First-principles data

When the gas-phase ion-pair formation e⁻ + WO2(NMe2)2 → WO2(NMe2)⁻ + NMe2⁺ + e⁻ is calculated with PBE0-D3(BJ)//ωB97X-D3(BJ) (remark: not checked against measurements; a ground state's spin is unsure; the ion is taken intact, though it has a lower isomer), the thermochemical threshold at 0 K is 10.84 eV.
We ran CCSD(T)//ωB97X-D3(BJ) on the gas-phase dissociative electron attachment e⁻ + Ir(chd) → Ir⁻ + chd (chd: 1,3-cyclohexadiene) (remark: not checked against measurements; some of this molecule's thresholds have a large triples correction) and found that its thermochemical threshold at 0 K is 0.80 eV.
When the gas-phase dissociative electron attachment e⁻ + CF3CF=CH2 → CF3⁻ + CH2=CF (parent molecule: 2,3,3,3-tetrafluoropropene) is calculated with ωB97M-V//ωB97X-D3(BJ) (remark: not checked against measurements), the thermochemical threshold at 0 K is 2.82 eV.
When the gas-phase dissociative ionization e⁻ + Nb(OMe)2 → Nb(OMe) + OCH3⁺ (rearranged) + 2 e⁻ is calculated with PBE0-D3(BJ)//ωB97X-D3(BJ) (remark: not checked against measurements), the thermochemical threshold at 0 K is 12.35 eV.